First-principles data

Calculations on Ti on Si's site in 4H-SiC (P63mc) (4H polytype, quasi-cubic (k) Si site, neutral, 1e20 defects/cm³, averaged over directions) with HSE06 (partly with r2SCAN force constants) + T-matrix and Boltzmann transport (remark: the same calculation in r2SCAN missed its lab check; from a small supercell, whose images affect the defect strongly) yield a lattice thermal conductivity κ_L at 300 K for a boundary mean free path of 20 nm of 27.1 W/(m·K), a lattice thermal conductivity κ_L at 300 K for a boundary mean free path of 100 nm of 61.1 W/(m·K) and a lattice thermal conductivity κ_L at 300 K for a boundary mean free path of 1000 nm of 120 W/(m·K).